Calculated properties

1. AgLiSn2Br6 (R3, rhombohedral), on the lattice of NaLiSn2Br6: DFT-r2SCAN (remark: without LO-TO splitting) maximum zone-center phonon frequency (no LO-TO splitting) 209 cm-1